Ge4Se3S, 2D slab
functional: MS2
electron affinity (EA): 3.38 eV

Sb2Te3, 2D slab
functional: LAK
electron affinity (EA): 4.08 eV

HgSe, (110) film, about 9 Å thick, with Te for the outermost Se
functional: LAK
electron affinity (EA): 4.08 eV

diamond-cubic Ge (Fd-3m), (111) face, hydrogen-terminated film, 13.3 Å thick
functional: DFT (PBE)
electron affinity (EA): 4.19 eV

Zn3SeTe2 (P3m1), (11-20) surface, 6.4 Å film
functional: r2SCAN meta-GGA
electron affinity (EA): 3.53 eV

HfSSe (C2/m), 2D slab, thickness of 3 layers
functional: optB88-vdW
electron affinity (EA): 5.29 eV

TaVO5 (P21/m), (010) face, 9.3 Å thick layer
functional: r2SCANh
electron affinity (EA): 4.84 eV

tetragonal SrC2 (I4/mmm), (110) face, 5.8 Å thick layer
functional: DFT (PBE)
electron affinity (EA): 2.64 eV

perovskite MgGeO3 (Pnma), (100) surface, 10.3 Å film
functional: HSE06@PBE
electron affinity (EA): 3.97 eV

zinc-blende InSb (F-43m), (110) face, 9.2 Å thick layer
functional: HSE06 hybrid DFT
electron affinity (EA): 3.58 eV
expt.: electron affinity = 4.59 eV (single crystal, (110) face, photoelectric threshold minus gap)

MoSSe (Imm2), sheet, 2 layers
functional: SCAN
electron affinity (EA): 4.16 eV

CdHgTe2 (R3m), (11-20) face, 4.7 Å thick layer
functional: r2SCAN meta-GGA
electron affinity (EA): 3.51 eV